Simulation summary

| Compound | Case | Functional | Remark | Result |
|---|---|---|---|---|
| bilayer of GaSe-type Ga2SeTe (Te-Ga-Ga-Se from the bottom) on SnSe2 in AbC BccB stacking | stacking listed bottom to top, anions in uppercase, layers strained to a common in-plane lattice constant | optB86b-vdW | not checked against measurements; rough, as the gap is nearly or fully closed; sensitive to the choice of valence shells | energy relative to AbC AbbA stacking 7.92 meV per unit cell; interlayer spacing between the facing atomic planes 3.210 Å |
| bilayer of GaSe-type GaInSe2 (Se-Ga-In-Se from the bottom) on SnSe2 with its upper layer shifted 5/6 of the cell's long diagonal from AbC CaaC stacking | sites lettered bottom to top, anions in capitals, strained to a common lattice, AbC AbbA at 1/3 | r2SCAN+rVV10 | not checked against measurements | energy relative to AbC AbbA stacking 52.59 meV per unit cell; interlayer spacing between the facing atomic planes 3.609 Å; electrostatic potential step (vacuum above minus below) -227.8 mV |
| a bilayer of GaSe-type GaInS2 (S-In-Ga-S from the bottom) on ZrS2 midway between AbC AbbA and AbC BccB stacking | sites lettered from the bottom, anions in capitals, strained to a common lattice | r2SCAN+rVV10 | not checked against measurements | energy relative to AbC AbbA stacking 17.71 meV per unit cell; interlayer spacing between the facing atomic planes 3.167 Å; electrostatic potential step (vacuum above minus below) 439.3 mV |